DFT results

Task: estimate the revTPSS result for Ca2CdO3 (C2/m) (remark: doubtful: it includes the strain energy of another functional's geometry).
Answer: formation energy -2.4 eV per atom

Q: What does DFT (PBEsol) give for Mo2Rh3 (I4/mmm, No. 139)?
A: The formation energy is 0.1 eV per atom.

Q: What does SCAN give for Sn3S2Se4 (P3m1) (remark: doubtful: it includes the strain energy of another functional's geometry)?
A: The formation energy is -0.4 eV per atom.

Q: What does r2SCAN meta-GGA give for Cu6Al (R-3, No. 148)?
A: The formation energy is 0.0 eV per atom.

Task: estimate the HSE06 hybrid DFT result for TiIrGe (P-6m2).
Answer: formation energy -0.8 eV per atom

Q: What does r2SCAN+rVV10 give for Cs3SO4H (P-43m, No. 215)?
A: The formation energy is -1.7 eV per atom.

Q: What does SCAN give for Ba2SrSn3O9 (P4/mmm, No. 123) (remark: doubtful: it includes the strain energy of another functional's geometry)?
A: The formation energy is -2.5 eV per atom.

Task: estimate the rMS-RPBEl result for In2PdHg2Cl8 (C2/m, No. 12) (remark: doubtful: it includes the strain energy of another functional's geometry).
Answer: formation energy -0.5 eV per atom

Task: estimate the HSE06 hybrid DFT result for BaSiO3 (barium metasilicate) (R-3m, No. 166).
Answer: formation energy -2.8 eV per atom
Experimentally, BaSiO3 (P212121) has a formation enthalpy of -3.3539 eV/atom (298 K).

Task: estimate the DFT (PBEsol) result for PbReF6 (R-3, No. 148).
Answer: formation energy -2.1 eV per atom

Task: estimate the r2SCAN meta-GGA result for BaTaP2 (R-3m, No. 166).
Answer: formation energy -0.9 eV per atom

Q: What does SevenNet-0+D3(BJ) (machine-learned potential) give for As4SO7 (P-1, No. 2)?
A: The formation energy is -1.0 eV per atom.

Task: estimate the DFT (PBEsol) result for TaFeNi2 (I4/mmm, No. 139).
Answer: formation energy -0.3 eV per atom

Q: What does SevenNet-l3i5 (machine-learned potential) give for Ni2AgCuSn4 (P-3m1)?
A: The formation energy is -0.1 eV per atom.

Q: What does HSE06 hybrid DFT give for BaSrCdLaTe4 (Imma, No. 74) (Imma order with 100% unlike pairs) (remark: doubtful: it includes the strain energy of another functional's geometry)?
A: The formation energy is -1.5 eV per atom.

Task: estimate the r2SCAN meta-GGA result for PbSeS (P2/m, No. 10).
Answer: formation energy -0.4 eV per atom

Q: What does optB86b-vdW give for Zr4AsSe5 (C2/m, No. 12) (remark: doubtful: it includes the strain energy of another functional's geometry)?
A: The formation energy is -1.3 eV per atom.

Task: estimate the HSE06 hybrid DFT result for MgCdHg2Te4 (P3m1).
Answer: formation energy -0.5 eV per atom

Task: estimate the DFT-LDA result for Ga2AsSb (R3m).
Answer: formation energy -0.2 eV per atom

Q: What does WC give for LiLuNiSn (F-43m, No. 216)?
A: The formation energy is -0.6 eV per atom.

Q: What does DFT (PBEsol) give for Ir2PtAl3 (Cmmm)?
A: The formation energy is -0.9 eV per atom.

Q: What does RPA@r2SCAN give for PdRuSi2 (P4mm, No. 99)?
A: The formation energy is -0.4 eV per atom.

Q: What does r2SCAN meta-GGA give for ZrPt5Ag2 (I4/mmm, No. 139)?
A: The formation energy is -0.6 eV per atom.

Task: estimate the DFT (PBEsol) result for Ru3Ir2Co7 (P3m1, No. 156).
Answer: formation energy 0.1 eV per atom